Q: What does DFT (r2SCAN) give for Sr2MgIn2N4 in P4/mmm?
A: The ρ is 4.16 g/cm3, the signed distance to the hull of all other phases (positive above) is 326 meV atom⁻¹, the cohesive energy E$_{c}$ is 3.55 eV per atom and the DOS at E$_{F}$ is 0.44 per eV per atom.

Task: estimate the r²SCAN+rVV10 result for monoclinic Te$_{2}$S$_{5}$ in C2, #5.
Answer: ρ 3.36 g/cm3, signed distance to the hull of all other phases (positive above) 52 meV atom⁻¹ and cohesive energy E$_{c}$ 2.86 eV per atom

Q: What does r²SCAN+rVV10 give for CoGaSn2Sb3 in Cm?
A: The ρ is 6.87 g/cm3, the signed distance to the hull of all other phases (positive above) is 226 meV atom⁻¹, the cohesive energy E$_{c}$ is 3.23 eV per atom and the DOS at E$_{F}$ is 0.44 per eV per atom.

Task: estimate the DFT (r2SCAN) result for orthorhombic AgPbSnSbTe$_{4}$ in Pmmm, #47.
Answer: ρ 7.17 g/cm3, signed distance to the hull of all other phases (positive above) 76 meV atom⁻¹, cohesive energy E$_{c}$ 2.75 eV per atom and DOS at E$_{F}$ 0.20 per eV per atom

Q: What does r²SCAN+rVV10 give for IrMoO5 in I4/mmm?
A: The ρ is 6.44 g/cm3, the signed distance to the hull of all other phases (positive above) is 269 meV atom⁻¹, the cohesive energy E$_{c}$ is 5.33 eV per atom and the DOS at E$_{F}$ is 0.12 per eV per atom.

Task: estimate the r²SCAN+U result for tetragonal Na$_{2}$NiO$_{2}$ in I4/mmm, #139.
Answer: ρ 3.27 g/cm3 and signed distance to the hull of all other phases (positive above) 56 meV atom⁻¹

Q: What does r²SCAN+rVV10 give for orthorhombic RhOSe in Iba2, #45?
A: The ρ is 7.72 g/cm3, the signed distance to the hull of all other phases (positive above) is 165 meV atom⁻¹, the cohesive energy E$_{c}$ is 4.39 eV per atom and the DOS at E$_{F}$ is 0.49 per eV per atom.

Q: What does DFT (r2SCAN) give for hexagonal Sr$_{5}$Ni$_{2}$Pd$_{11}$ in P$\bar{6}$m2, #187?
A: The ρ is 8.30 g/cm3, the cohesive energy E$_{c}$ is 4.03 eV per atom and the DOS at E$_{F}$ is 0.533 per eV per atom.

Task: estimate the r²SCAN+U result for rhombohedral Cu$_{2}$Au$_{2}$TiO$_{4}$ in R$\bar{3}$m, #166.
Answer: ρ 9.01 g/cm3, signed distance to the hull of all other phases (positive above) 294 meV atom⁻¹ and DOS at E$_{F}$ 0.44 per eV per atom

Task: estimate the DFT (r2SCAN) result for B2 HfOs.
Answer: ρ 17.93 g/cm3, signed distance to the hull of all other phases (positive above) -236 meV atom⁻¹, cohesive energy E$_{c}$ 8.01 eV per atom and DOS at E$_{F}$ 0.13 per eV per atom

Q: What does r²SCAN+rVV10 give for monoclinic TiSn$_{3}$O$_{5}$ in P2$_{1}$/m, #11?
A: The ρ is 5.76 g/cm3, the signed distance to the hull of all other phases (positive above) is 52 meV atom⁻¹, the cohesive energy E$_{c}$ is 5.34 eV per atom and the DOS at E$_{F}$ is 0.01 per eV per atom.

Q: What does r²SCAN+rVV10 give for monoclinic Co$_{3}$Sn$_{3}$As$_{4}$ in P2$_{1}$/c, #14?
A: The ρ is 7.74 g/cm3, the signed distance to the hull of all other phases (positive above) is 59 meV atom⁻¹, the cohesive energy E$_{c}$ is 3.89 eV per atom and the DOS at E$_{F}$ is 0.27 per eV per atom.

Task: estimate the r²SCAN+U result for rhombohedral Na$_{14}$Cu$_{2}$Os$_{7}$Ta$_{9}$O$_{48}$ in R$\bar{3}$, #148.
Answer: ρ 7.62 g/cm3, signed distance to the hull of all other phases (positive above) 29 meV atom⁻¹ and DOS at E$_{F}$ 0.03 per eV per atom

Task: estimate the DFT (r2SCAN) result for tetragonal CrIrPt$_{2}$ in P4/mmm, #123.
Answer: ρ 18.27 g/cm3, cohesive energy E$_{c}$ 5.74 eV per atom and DOS at E$_{F}$ 1.055 per eV per atom

Task: estimate the DFT (r2SCAN) result for orthorhombic ZrTi$_{2}$Co in Cmcm, #63.
Answer: ρ 6.09 g/cm3, signed distance to the hull of all other phases (positive above) 45 meV atom⁻¹, cohesive energy E$_{c}$ 5.10 eV per atom and DOS at E$_{F}$ 0.90 per eV per atom

Task: estimate the r²SCAN+rVV10 result for orthorhombic Cu$_{3}$VS$_{3}$ in Cmm2, #35.
Answer: ρ 4.53 g/cm3, signed distance to the hull of all other phases (positive above) 111 meV atom⁻¹, cohesive energy E$_{c}$ 4.35 eV per atom and DOS at E$_{F}$ 0.11 per eV per atom

Task: estimate the DFT (r2SCAN) result for trigonal PbSnMoO$_{6}$ in P3, #143.
Answer: ρ 6.51 g/cm3, signed distance to the hull of all other phases (positive above) 156 meV atom⁻¹ and cohesive energy E$_{c}$ 4.98 eV per atom

Task: estimate the DFT (r2SCAN) result for monoclinic Nb$_{2}$InSn in Cm, #8.
Answer: ρ 8.18 g/cm3, signed distance to the hull of all other phases (positive above) 87 meV atom⁻¹, cohesive energy E$_{c}$ 4.72 eV per atom and DOS at E$_{F}$ 0.58 per eV per atom

Q: What does r²SCAN+rVV10 give for tetragonal Ag$_{5}$AlS$_{4}$ in P$\bar{4}$2$_{1}$c, #114?
A: The ρ is 5.93 g/cm3, the signed distance to the hull of all other phases (positive above) is 57 meV atom⁻¹ and the cohesive energy E$_{c}$ is 3.56 eV per atom.

Task: estimate the DFT-PBEsol result for PbRhO3 in Pnma.
Answer: ρ 8.76 g/cm3, signed distance to the hull of all other phases (positive above) 159 meV atom⁻¹ and DOS at E$_{F}$ 0.65 per eV per atom

Q: What does r²SCAN+rVV10 give for monoclinic Cu$_{2}$Se$_{3}$ in P2/m, #10?
A: The ρ is 6.11 g/cm3, the signed distance to the hull of all other phases (positive above) is 14 meV atom⁻¹, the cohesive energy E$_{c}$ is 3.42 eV per atom and the DOS at E$_{F}$ is 0.43 per eV per atom.

Q: What does DFT (r2SCAN) give for Cu2ZrO4 in R-3m?
A: The ρ is 5.33 g/cm3, the signed distance to the hull of all other phases (positive above) is 318 meV atom⁻¹, the cohesive energy E$_{c}$ is 5.27 eV per atom and the DOS at E$_{F}$ is 0.41 per eV per atom.

Task: estimate the DFT (r2SCAN) result for orthorhombic Sc$_{2}$Ge in Cmcm, #63.
Answer: ρ 4.33 g/cm3, signed distance to the hull of all other phases (positive above) 58 meV atom⁻¹, cohesive energy E$_{c}$ 4.74 eV per atom and DOS at E$_{F}$ 0.59 per eV per atom

Task: estimate the r²SCAN+rVV10 result for BiRuO4 in P21.
Answer: ρ 8.32 g/cm3 and cohesive energy E$_{c}$ 4.62 eV per atom